First-principles data

formula & space group & case & method & remark & result \\
\hline
hexagonal BN(0001) on an orthorhombic CsO(011) substrate & - & - & r2SCAN+rVV10 & - & work of separation 0.233 J/m²; shortest distance across 3.44 Å; interface dipole 0.0744 eV \\
Fm-3m KCl(100) on Fm-3m LaP(100) & - & - & r2SCAN+rVV10 & - & work of separation 0.709 J/m²; shortest distance across 3.12 Å; interface dipole -1.35 eV \\
rhombohedral AlF$_3$(0001) on a rhombohedral Y$_6$WO$_{12}$(10-11) substrate & - & - & r2SCAN+rVV10 & - & work of separation 1.99 J/m²; shortest distance across 1.70 Å; interface dipole 2.84 eV \\
HfTa$_5$C$_4$ & C2/m & - & DFT-r2SCAN & - & theoretical band gap 0.00 eV \\
orthorhombic SrRuO$_3$(100) on a cubic BP(110) substrate & - & - & r2SCAN+rVV10 & - & shortest distance across 1.42 Å; interface dipole -0.511 eV \\
Pd$_3$Al/a-ZrO$_2$ stack & - & - & DFT-r2SCAN & a learned potential made the glass & work function of the parted electrode 4.60 eV; unrelaxed work of separation 1.26 J/m² \\
Hf/a-HfO$_2$ stack & - & - & DFT-r2SCAN & a learned potential made the glass & work function of the parted electrode 3.56 eV; unrelaxed work of separation 3.94 J/m² \\
BiMg$_9$In$_{15}$Sn$_7$N$_{32}$ & Cm & - & an estimate of the branch point (r2SCAN) & - & height of the branch point above the valence-band top 1.59 eV \\
R-3m CdCl2(0001) on P63/mmc InGaO3(10-10), fit 3 & - & - & r2SCAN+rVV10 with HSE06 band edges & - & valence offset (film less substrate) -1.63 eV; conduction offset (film less substrate) -0.0605 eV \\
4H-CdBr$_2$(0001) [4H polytype] on top of trigonal La$_2$O$_3$(0001) & - & - & r2SCAN+rVV10 with HSE06 band edges & - & valence offset (film less substrate) -1.79 eV; conduction offset (film less substrate) -3.18 eV \\
Ta$_8$CoSi$_3$ & P422 & partner: Cu(111) & r2SCAN+rVV10 & - & work of adhesion to Cu(111) by r2SCAN+rVV10 4.58 J/m²; wetting ratio with Cu(111) by r2SCAN+rVV10 1.23 \\
Pm-3m Ca3BiN(110) on F-43m AlAs(110) & - & - & r2SCAN+rVV10 with HSE06 band edges & - & valence offset (film less substrate) 1.91 eV; conduction offset (film less substrate) 0.637 eV \\
cubic PbS(100) on a SiC(110) [F-43m] substrate & - & - & r2SCAN+rVV10 & - & work of separation 1.28 J/m²; shortest distance across 1.85 Å; interface dipole -1.27 eV \\
CdI$_2$/BiOI bilayer & - & - & r2SCAN+rVV10 with HSE06 band edges & - & electron barrier from the lower sheet into the upper 1.21 eV \\
rhombohedral Ni$_3$C(01-12)/rhombohedral InF$_3$(0001) & - & - & r2SCAN+rVV10 with HSE06 band edges & this method failed a lab check: a barrier's change between two metals on one substrate & electron barrier 1.17 eV; hole barrier 5.27 eV \\
Fm-3m LiCl(100) on P63mc GaN(10-10) & - & - & r2SCAN+rVV10 with HSE06 band edges & - & valence offset (film less substrate) -2.25 eV; conduction offset (film less substrate) 2.44 eV \\
Sn$_7$GeO$_{16}$ & Immm & - & DFT-r2SCAN & - & work of adhesion to Au(111) by r2SCAN 0.42 J/m²; wetting ratio with Au(111) by r2SCAN 0.25 \\
rhombohedral CdCl$_2$(0001) on top of cubic GaAs(111)B & - & - & r2SCAN+rVV10 with HSE06 band edges & - & valence offset (film less substrate) -4.39 eV; conduction offset (film less substrate) -0.832 eV \\
I4/mmm MoSi2(101) on R-3c Al2O3(0001) & - & - & r2SCAN+rVV10 with HSE06 band edges & this method failed a lab check: a barrier's change between two metals on one substrate & electron barrier 4.42 eV; hole barrier 3.78 eV \\
tetragonal LiOH(001) on top of orthorhombic AlInN$_2$(100) [wurtzite (11-20)] & - & - & r2SCAN+rVV10 with HSE06 band edges & - & valence offset (film less substrate) -3.05 eV; conduction offset (film less substrate) 0.620 eV \\
MgNb$_2$N$_2$ & R-3m & non-spin-polarized & vdW-DF-cx & - & density 6.51 g/cm³; states at Fermi level 0.227 per eV per atom \\
NbMo$_2$BC & Cmcm & - & DFT-r2SCAN & - & bulk modulus 296 GPa \\
AlGaN (43.75% Al)/AlN heterojunction grown on AlN(0001) & - & - & HSE06+SOC & this method failed a lab check: barrier for holes & hole barrier from the first layer into the second 0.476 eV \\
cubic NaBr(100) on an orthorhombic BaTiO$_3$(100) substrate, fit 3 & - & - & r2SCAN+rVV10 & - & work of separation 0.389 J/m²; shortest distance across 2.52 Å; interface dipole 0.163 eV \\
amorphous Y2O3 on GaN & - & - & dielectric-dependent PBE0 & a learned potential made the glass & theoretical insulator gap 5.46 eV \\
Fm-3m BaS(100) on R-3m CuInO2(01-12) & - & - & r2SCAN+rVV10 with HSE06 band edges & - & valence offset (film less substrate) -0.370 eV; conduction offset (film less substrate) 1.01 eV \\
cubic BaF$_2$(110) on a monoclinic AlNbO$_4$(110) substrate, fit 2 & - & - & r2SCAN+rVV10 & - & work of separation 1.16 J/m²; shortest distance across 1.86 Å; interface dipole -1.62 eV \\
cubic BaO(100) on a rhombohedral Ba$_2$NF(10-14) substrate & - & - & r2SCAN+rVV10 & - & work of separation 0.991 J/m²; shortest distance across 2.70 Å; interface dipole -0.167 eV \\
(010)-oriented ZrNi$_3$Be$_2$ surface & Cmmm & non-spin-polarized & DFT (LDA) & - & surface energy 2.49 J/m² \\
hexagonal NbAu$_2$(11-20) on a cubic C(100) substrate & - & - & r2SCAN+rVV10 & this method failed a lab check: work of separation & work of separation 3.67 J/m² \\
cubic CaO(100) on a cubic Si(111) substrate, fit 2 & - & - & r2SCAN+rVV10 & - & shortest distance across 1.77 Å \\
tetragonal GeO$_2$(100) on top of cubic PbTe(100) & - & - & r2SCAN+rVV10 with HSE06 band edges & - & valence offset (film less substrate) -4.49 eV; conduction offset (film less substrate) -1.13 eV \\